Calculated properties

Pd3Se2Te2 [C2/m] was studied in r2SCAN, where its color coordinate L* equals 87, its redness (a*) equals 0.00, its CIELAB b* equals 2 and its CIE 1976 a,b chroma equals 2.
La3Y2Ir2 [C2/m] was studied in r2SCAN, where its ρ × λ (worst axis) equals 31.4 ×10⁻¹⁶ Ω m².
Within r2SCAN, CdYZn [P-62m] is found to have a real permittivity ε′ at 633 nm of -0.28 and an imaginary permittivity ε″ at 633 nm of 23.
Cl3I3KTa [R3m] was studied in r²SCAN+rVV10, where its electron occupation of the 3p subshell per potassium atom equals 6.0, its centre of gravity of the occupied K 3p states with respect to the top of the valence band equals -13.51 eV, its electron occupation of the 5d subshell per tantalum atom equals 3.4, its electron occupation of the 5p subshell per iodine atom equals 5.3, its centre of gravity of the occupied I 5p states with respect to the top of the valence band equals -1.55 eV and its electron occupation of the 3p subshell per chlorine atom equals 5.4.
Ag3GaSr2 [Fmmm] was studied in r2SCAN, where its DOS at the Fermi level equals 0.73 per eV per atom.
La5NSi3 [I4/mcm] was studied in r2SCAN, where its single-crystal elastic constant C11 equals 101 GPa, its single-crystal elastic constant C12 equals 27.6 GPa, its single-crystal elastic constant C13 equals 35.6 GPa, its single-crystal elastic constant C33 equals 91.4 GPa, its single-crystal elastic constant C44 equals 32.4 GPa and its single-crystal elastic constant C66 equals 19.6 GPa.
Ge13Nd3Os4 [Pm-3n] was studied in r2SCAN, where its electron occupation of the 5d subshell per neodymium atom equals 2.2, its occupied Nd 5d band centre relative to EF equals -3.10 eV, its electron occupation of the 5d subshell per osmium atom equals 7.2, its occupied Os 5d band centre relative to EF equals -2.74 eV, its electron occupation of the 4s subshell per germanium atom equals 1.5 and its occupied Ge 4s band centre relative to EF equals -8.50 eV.
Ge4Ni3PdY2 [P-4m2] was studied in r2SCAN, where its DOS at the Fermi level equals 0.52 per eV per atom.